Calculated properties

With DFT (r2SCAN), we obtain for a neutral Rh-on-Ir antisite in Ir2RhGa4 (space group I4/mmm) (28-atom cell) a density of states within about 0.4 eV of the Fermi level of 0.409 states/eV per atom. With DFT (LDA), we obtain for the (112̄0) surface plane of C2 Nb1 V2 (space group R3̄m, No. 166) (6.0 Å film) (remark: doubtful: it includes the strain energy of another functional's geometry) a surface energy of 3.74 J/m². Calculations on Br5 K2 Li3 (space group C2/m, No. 12) with DFT (r2SCAN) yield an electron effective mass of 0.37 electron masses. With DFT-PBEsol, we obtain for Ba2Cu3BiO6 (space group P4/mmm) a formation energy of -1.45 eV per atom. With SevenNet-l3i5 (machine-learned potential), we obtain for As1 N1 O1 Th2 (space group P2/m, No. 10) a bulk modulus of 125 GPa. Calculations on the (010) surface of Ga (space group Cmcm) (4.0 Å film) with r²SCAN+D3(BJ) (remark: doubtful) yield a density of states within about 0.2 eV of the Fermi level of 0.606 states/eV per atom. With HSE03, we obtain for the (111) surface plane of Cd3 Zr1 (space group Pm3̄m, No. 221) (10.0 Å film) a work function of 3.92 eV. Calculations on a neutral indium vacancy (V_In) (4-fold site) in Ba1 In2 Ir1 Pd1 (space group P4/nmm, No. 129) (30-atom cell) with hybrid DFT (HSE06) yield a density of states within about 0.4 eV of the Fermi level of 0.409 states/eV per atom.